DFT results

r2SCAN predicts that GaB3N3As [Cm] has a mean electron effective mass of 0.79 electron masses. PBE predicts that LiNa3S6 [Cm] (remark: doubtful) has a mean electron effective mass of 0.50 electron masses. PBE predicts that an ultrathin sheet of α-Bi2Se3 (2-layer-thick film) has a mean electron effective mass of 0.11 electron masses. LDA gives MoSeTe [R3m] a mean electron effective mass of 0.54 electron masses. PBEsol gives Ga4AlAs3PSb [Cm] a mean electron effective mass of 0.05 electron masses. PBE gives AlGa3In4O12 [R3] a mean electron effective mass of 0.19 electron masses. PBE predicts that AsO6PbSb [P312] has a mean electron effective mass of 0.37 electron masses. LDA gives MoS4W [Cm] (remark: doubtful) a mean electron effective mass of 0.68 electron masses. LDA gives In4AlGa3N8 [Pm] a mean electron effective mass of 0.11 electron masses. r2SCAN gives AsCs3I9Sb [P3m1] a mean electron effective mass of 0.29 electron masses. PBE predicts that an ultrathin sheet of Mo2S3Se3W [Cm] (thickness 1 layer) has a mean electron effective mass of 0.46 electron masses. r2SCAN predicts that Mg5PbSSe4Te [Cm] (remark: doubtful) has a mean electron effective mass of 0.44 electron masses. PBE predicts that Sr2ZrSnO6 [I4/m] has a mean electron effective mass of 0.50 electron masses. PBEsol gives Al4AsP2Sb [Pmm2] a mean electron effective mass of 0.27 electron masses. r2SCAN predicts that an ultrathin sheet of orthorhombic OPb (2-layer-thick film) has a mean electron effective mass of 0.42 electron masses. r2SCAN predicts that Pb2SSe [P3m1] has a mean electron effective mass of 0.31 electron masses.